DFT results

formula & symmetry & system & theory & remark & isotropic ¹⁷O hyperfine coupling a [MHz] & axial ¹⁷O hyperfine coupling b (A∥ = a + 2b) [MHz] & quadrupole coupling eQVzz/h of ¹⁷O [MHz] & field-gradient asymmetry η & net spin on the atom (in its Voronoi cell) [electrons] & net s spin on the atom (in its PAW sphere) [electrons] \\
\hline
hafnia (HfO₂) & Pca2₁ & Ta-on-Hf substitution neighboring a Zr-on-Hf substitution, charge -1, spin 1, about C1 symmetry, nucleus: O with 2 Hf at 2.03 to 2.10 Å and 1 Zr at 2.16 Å, 3.56 Å from the atom with the most spin & hybrid DFT (HSE06) & the electron may be partly the host's own & -5.59 & -1.23 & 1.66 & 0.56 & 0.029 & 0.001 \\